Simulation summary

When the gas-phase ligand exchange ScBr3 + SiH3N(CH3)2 → Sc(N(CH3)2)Br2 + SiH3Br is calculated with PW6B95-D3(BJ)//ωB97X-D3(BJ) (remark: not checked against measurements), the enthalpy change of the reaction at 298 K is 39.2 kJ/mol.
When the gas-phase reaction SiBrCl3 → SiCl3 + Br is calculated with ωB97M-V//PBE0-D3(BJ), the reaction enthalpy ΔrH at T = 298 K is 379.0 kJ/mol.
When the gas-phase reaction CH3CH2NHCH3 → CH3NH2 + C2H4 is calculated with r2SCAN-D4//PBE0-D3(BJ) (remark: not checked against measurements), the reaction enthalpy ΔrH at T = 298 K is 85.8 kJ/mol.
We ran CCSD(T)//ωB97X-D3(BJ) on RhCl(PF3)2 + HI → RhI(PF3)2 + HCl (gas-phase protonolysis) (remark: the same calculation in ωB97M-V missed its lab check on transition metals' reaction enthalpies) and found that its enthalpy change of the reaction at 298 K is -38.3 kJ/mol.
We ran ωB97M-V//PBE0-D3(BJ) on the gas-phase reaction GeH3(OEt) → GeH2 + EtOH (remark: not checked against measurements) and found that its reaction enthalpy ΔHr at T = 298 K is 164.0 kJ/mol, its ΔGr at 298 K and 1 bar is 118 kJ/mol, its ΔGr at 500 K and 1 bar is 85 kJ/mol and its ΔGr at 700 K and 1 bar is 53 kJ/mol.
We ran ωB97M-V//ωB97X-D3(BJ) on the gas-phase silylation reaction Rh(CH2CHCH2)(CO)2 + Si2H6 → Rh(SiH3)(CO)2 + SiH3CH2CHCH2 (remark: not checked against measurements) and found that its enthalpy change of the reaction at 298 K is 52.2 kJ/mol, its Gibbs free energy of reaction at 100 °C and 1 bar is 37.4 kJ/mol, its Gibbs free energy of reaction at 200 °C and 1 bar is 34.0 kJ/mol, its Gibbs free energy of reaction at 300 °C and 1 bar is 30.8 kJ/mol and its Gibbs free energy of reaction at 400 °C and 1 bar is 27.6 kJ/mol.
We ran r2SCAN-D4//ωB97X-D3(BJ) on the abstraction reaction TiCl4 + CH3 → TiCl3 + CH3Cl in the gas phase (remark: the same calculation in ωB97M-V missed its lab check on transition metals' reaction enthalpies) and found that its enthalpy change of the reaction at 298 K is 64.8 kJ/mol.
When the gas-phase addition pathway from RuO4 + H2 to RuH(O)3(OH) is calculated with PW6B95-D3(BJ)//ωB97X-D3(BJ) (remark: not checked against measurements; a species has a lower, rearranged form), the enthalpy change of the reaction at 298 K is 47.3 kJ/mol.
We ran r2SCAN-D4//ωB97X-D3(BJ) on the gas-phase silylation reaction AlH(CH3)2 + SiH2Cl2 → AlH(SiHCl2)(CH3) + CH4 (remark: not checked against measurements) and found that its enthalpy change of the reaction at 298 K is -6.4 kJ/mol.
When the gas-phase reaction Si(CH3)3(NHSi(CH3)3) + SiF(OH)(OSiH3)2 → Si(CH3)3(OSiF(OSiH3)2) + Si(CH3)3(NH2) (second reactant: a molecular model of a silanol beside a fluoride; surface modeled: silica) is calculated with PBE0-D3(BJ)//ωB97X-D3(BJ) (remark: not checked against measurements), the enthalpy change of the reaction at 298 K is -57.9 kJ/mol.
We ran r2SCAN-D4//ωB97X-D3(BJ) on the gas-phase insertion Al(CH3)2Cl + SiCl2 → Al(SiCl2CH3)(CH3)Cl and found that its enthalpy change of the reaction at 298 K is -161.7 kJ/mol.
When the abstraction reaction SiBr4 + CH3 → SiBr3 + CH3Br in the gas phase is calculated with PW6B95-D3(BJ)//ωB97X-D3(BJ), the enthalpy change of the reaction at 298 K is 65.0 kJ/mol.
When the gas-phase reaction W(O)HBr3 → WOBr2 + HBr is calculated with ωB97M-V//PBE0-D3(BJ) (remark: not checked against measurements; a ground state's spin is unsure), the reaction enthalpy ΔHr at T = 298 K is 138.4 kJ/mol, the ΔGr at 298 K and 1 bar is 90 kJ/mol, the ΔGr at 500 K and 1 bar is 57 kJ/mol and the ΔGr at 700 K and 1 bar is 25 kJ/mol.
We ran PBE0-D3(BJ)//ωB97X-D3(BJ) on the gas-phase ligand exchange Ni(tmeda)Cl2 + AlH(CH3)2 → NiH(tmeda)Cl + Al(CH3)2Cl (tmeda: tetramethylethylenediamine) (remark: not checked against measurements; a ground state's spin is unsure) and found that its enthalpy change of the reaction at 298 K is -2.9 kJ/mol.
We ran CCSD(T)//PBE0-D3(BJ) on the gas-phase reaction SiMe3Et → SiHMe3 + C2H4 (remark: not checked against measurements) and found that its reaction enthalpy ΔHr at T = 298 K is 123.8 kJ/mol.
When WCl5 + HI → WCl4I + HCl (gas-phase protonolysis) is calculated with r2SCAN-D4//ωB97X-D3(BJ) (remark: the same calculation in ωB97M-V missed its lab check on transition metals' reaction enthalpies; strong spin-orbit coupling is left out), the enthalpy change of the reaction at 298 K is -1.5 kJ/mol.